[optB88-vdW//r²SCAN+rVV10] amorphous SiO2 surface with an OH density of 4.1 nm⁻², bis(cyclopentadienyl)ruthenium adsorbed on a full inhibitor layer of bis(dimethylamino)dimethylsilane (bound by SiMe2(NMe2)2 + H* → SiC4H12N* + C2H7N; 2.1 per nm²), 1.45 nm² cell (remark: not checked against measurements; one patch of a glass that a learned potential made; the slab has a lower form): molecular E_ads, negative for exothermic adsorption = -0.98 eV